DFT results

Task: estimate the r2SCAN+rVV10 shifted to the HSE06 gap result for SrSb2S4 [Cc].
Answer: calculated excess of the optical onset over the energy gap 0.16 eV, energy at which direct absorption first reaches 10 per micrometre 2.69 eV, absorption coefficient at 589 nm from direct transitions 0.00 per μm and ideal solar conversion efficiency of a 0.5 micron thick PV cell without phonon-assisted absorption 12.7 %